Calculated properties

Crystal & Space group & Functional & Modulus of rigidity [GPa] & Young's modulus [GPa] \\
\hline
Ir$_2$Mn & Cmcm & DFT-r2SCAN & 125 & 322 \\
BeGeAsP & Cc & DFT-r2SCAN & 64 & 154 \\
Ag2AlBO4 & I-4 & DFT-r2SCAN & 46 & 127 \\
HfMgF$_6$ & Fm$\bar{3}$m & DFT-r2SCAN & 41 & 105 \\
double perovskite strontium copper tellurate & - & DFT-r2SCAN & 55 & 145 \\
In2O(PO4) & P-1 & DFT-r2SCAN & 52 & 133 \\
CaSc2F8 & I-42m & DFT-r2SCAN & 30 & 80 \\
IrFeMg & Imma & DFT-r2SCAN & 68 & 178 \\
Bi2O2Te & I4/mmm & DFT-r2SCAN & 35 & 92 \\
Pd$_4$Ti$_5$P$_4$ & I4/m & DFT-r2SCAN & 76 & 199 \\
fluorite-type uranium dinitride & - & DFT-r2SCAN & 102 & 272 \\
Sn$_8$Pr$_4$Li & Pmm2 & DFT-r2SCAN & 35 & 88 \\